Computed values

[hybrid DFT (HSE06)] cubic diamond (C), Br(C) defect, in the q = +1 charge state (remark: from a small supercell, whose images affect the defect strongly; the force constants are rough): Br–C bond-stretching stiffness for each of the 3 C atoms closest to Br = 14.1 eV/Å², k_stretch(Br–C) for the 4th nearest C = 6.7 eV/Å²